First-principles data

GeSiC2 (P-6m2) was studied in PBE0@PBE, where its calculated energy band gap equals 2.84 eV.

Within GGA-PBE, TaVC2 (P4/mmm) (remark: without LO-TO splitting) is found to have a maximum zone-center phonon frequency (no LO-TO splitting) of 678 cm-1.

Zr3TiN4 (Imma) was studied in LDA (remark: doubtful: it includes the strain energy of another functional's geometry), where its formation energy from the elements equals -2.13 eV/atom.

Within PBE+D3(BJ), W2S3Te (Imm2) (-1.2% biaxial strain in the (010) plane) is found to have a calculated min. direct gap of 0.878 eV.

Mo2SSe2Te (P3m1) (P3m1 order with 23% unlike pairs) was studied in r²SCAN+D3(BJ), where its cell parameter a equals 3.324 Å, its c-axis length equals 13.09 Å, its D_calc equals 6.755 g/cc and its mean nearest-neighbour (NN) spacing equals 2.522 Å.

Within r²SCAN, lanthanum copper oxysulfide (P4/nmm) is found to have a calculated energy band gap of 1.96 eV. When LaCuOS (P4/nmm) is measured, the band gap is 3.14 eV (tetragonal, direct).

Within r²SCAN, Fe3NiB2 (Fmm2) (+2% biaxial strain in the (001) plane) is found to have a calculated energy band gap of 0.00 eV.

CsCl-type MnAu (-3% biaxial strain in the (111) plane) was studied in WC, where its DOS within ~0.4 eV of E_F equals 0.592 states/eV per atom and its maximum spin magnetic moment on a single atom equals 3.838 Bohr magnetons. In experiments on unstrained MnAu (body-centred tetragonal, c/a < 1, P4/mmm), the ordered moment is 4.2 μB (for Mn).

Within PBE+U, Li3Ni2O2F3 (I4/mmm) is found to have a formation energy from the elements of -2.38 eV/atom.

Within GGA-PBEsol, Ti3CoSi4 (Pm) is found to have a volume per atom of 13.7 Å3/atom.

Within GGA-PBEsol, a freestanding sheet of HfNbSe4 (remark: doubtful) is found to have a DOS within ~0.2 eV of E_F of 0.428 states/eV per atom.

Within HSE06@PBE, tetragonal rutile tin dioxide (+2% biaxial strain in the (001) plane) is found to have a calculated min. direct gap of 2.169 eV. In experiments on SnO2 (P42/mnm), the band gap is 3.5 eV (n-type electrode).